Simulation summary

compound  symmetry  case  functional  remark  result  experiment
FeGaO4  I41md  -  r2SCAN meta-GGA  doubtful: the gap is so narrow that the bands may be crossed or inverted  theoretical smallest direct gap 0.390 eV  -
PbGeAs$_{2}$  I$\bar{4}$2d  -  HSE06 hybrid DFT  -  theoretical smallest direct gap 0.270 eV; median optical transition energy 2.180 eV  -
Ag$_{2}$SrSe$_{2}$  C2/c  at the lattice parameters of SrAg$_{2}$Te$_{2}$  r2SCAN meta-GGA  -  theoretical smallest direct gap 0.896 eV  -
arsenic dioxide  C2/c  -  M06-HF  -  theoretical smallest direct gap 10.22 eV  -
CsH  Pm-3m  +3% biaxial strain in the (111) plane, other dimensions held  HSE06 hybrid DFT  -  theoretical smallest direct gap 3.585 eV  CsH (Fm-3m): band gap 4.4 eV (at zero pressure)
SnGeO4  Cmmm  +2.4% biaxial strain in the (100) plane, other dimensions held  HSE06 hybrid DFT  -  theoretical smallest direct gap 2.344 eV  -
Al$_{2}$Zn$_{3}$S$_{5}$Se  R3  +3% equibiaxial strain in (0001)  HSE06 hybrid DFT  -  theoretical smallest direct gap 3.166 eV; median optical transition energy 7.580 eV; energy relative to the unstrained structure 10.85 meV atom⁻¹; direction-averaged in-plane stress σ$_{ip}$ (positive for tension) 2.751 GPa  -
Zr$_{2}$HfS$_{3}$Se$_{3}$  R3  uniaxial strain ε = -1.5% along [11$\bar{2}$0]  HSE06+D3(BJ)  -  theoretical smallest direct gap 2.010 eV  -
AlGa$_{3}$Se$_{2}$S$_{2}$  P3m1  +2.4% strain along [1$\bar{1}$00], no Poisson relaxation  HSE06+D3  -  theoretical smallest direct gap 2.305 eV; hole eff. mass (directional harmonic avg.) 0.545 m₀; energy relative to the unstrained structure 4.188 meV atom⁻¹; longitudinal stress in uniaxial tension (+) or compression (−) 2.429 GPa  -
Sc$_{2}$Si$_{4}$O$_{11}$  P$\bar{1}$  uniaxial strain ε = +1.6% along [100]  DSH  -  theoretical smallest direct gap 8.443 eV  -
PtSnO$_{4}$  P2/m  -  DD-RSH-CAM  -  theoretical smallest direct gap 2.311 eV  -
pyrite platinum dinitride  -  -1.5% equibiaxial strain in (111)  N12  -  theoretical smallest direct gap 1.673 eV  -
GeSiO4  Fdd2  +3% uniaxial strain along [001]  r2SCAN meta-GGA  -  theoretical smallest direct gap 5.047 eV  -
CuRb$_{2}$Cs$_{3}$SbP  R3m  -  HSE06 hybrid DFT  -  theoretical smallest direct gap 1.900 eV; hole eff. mass (directional harmonic avg.) 1.131 m₀  -
TlGaSeTe  R3m  -  HSE06+D3(BJ)  -  theoretical smallest direct gap 0.162 eV  -
ZnSrS$_{2}$O$_{8}$  P$\bar{3}$  -  RS-DDH  -  theoretical smallest direct gap 9.287 eV  -
C$_{10}$H$_{14}$O$_{4}$Pt  P$\bar{1}$  pressurized to 2 GPa  HSE06+D3  -  theoretical smallest direct gap 3.621 eV  -
Rb$_{2}$SBr$_{4}$  I4/mmm  [100]–[001] shear strain: +1.5%  PBEsol0  -  theoretical smallest direct gap 3.881 eV  -
C10H4Br4N2  Cc  -  rVV10  -  theoretical smallest direct gap 3.110 eV  -
PbBrCl  Cmmm  -  GW (G0W0@PBE)  -  theoretical smallest direct gap 4.090 eV  -
In$_{2}$Zn$_{5}$Se$_{8}$  I$\bar{4}$m2  -  r2SCAN meta-GGA  -  theoretical smallest direct gap 1.412 eV  -
ordered Mg$_{0.25}$Hg$_{0.75}$Se  Pc  -  r2SCAN meta-GGA  doubtful: the gap is so narrow that the bands may be crossed or inverted  theoretical smallest direct gap 0.134 eV  -
Pt$_{2}$HfS$_{2}$Se$_{4}$  P3m1  -  vdW-DF2  -  theoretical smallest direct gap 0.982 eV  -
diantimony tritelluride  P$\bar{3}$m1  uniaxial strain ε = +1% along [1$\bar{1}$00]  M05-2X  -  theoretical smallest direct gap 2.561 eV  -
Mg$_{5}$Hg$_{3}$S$_{7}$Se  P3m1  +1% equibiaxial strain in (0001)  r2SCAN meta-GGA  -  theoretical smallest direct gap 0.946 eV  -
PdS$_{6}$Br$_{2}$  P$\bar{1}$  uniaxial strain ε = +0.5% along [001]  SOGGA11-X  -  theoretical smallest direct gap 4.024 eV  -
Mg4CdSe2Te3  R3m  -  HSE06 hybrid DFT  -  theoretical smallest direct gap 2.189 eV; hole eff. mass (directional harmonic avg.) 0.495 m₀  -
TiZr$_{2}$Se$_{6}$  P$\bar{3}$1m  -  r2SCAN+rVV10  -  theoretical smallest direct gap 0.846 eV  -
Zn$_{3}$PbS$_{4}$  R3m  -  HSE06 hybrid DFT  -  theoretical smallest direct gap 1.934 eV  -
Be2Sn2P3As  C2  -  GW (G0W0@HSE06)  -  theoretical smallest direct gap 1.764 eV  -
In$_{8}$N$_{7}$Sb  P$\bar{4}$m2  -  HISS+SOC  doubtful: the gap is so narrow that the bands may be crossed or inverted  theoretical smallest direct gap 0.236 eV  -
C$_{6}$H$_{12}$N$_{2}$PdS$_{4}$  P$\bar{1}$  pressurized to 1.5 GPa  EV93  -  theoretical smallest direct gap 2.448 eV  -